DFT results

Formula, Case, Theory, Remark, "Free-surface segregation energy, ΔE_seg^FS, relative to substitutional solute in bulk Cu, with the solute where cleavage leaves it (negative = segregation favored) [eV]"
Rh solute atom at the [001] symmetric tilt Σ5 (310) grain boundary in face-centred cubic Cu, 0.81 nm² per solute atom, r²SCAN, not checked against measurements, 0.45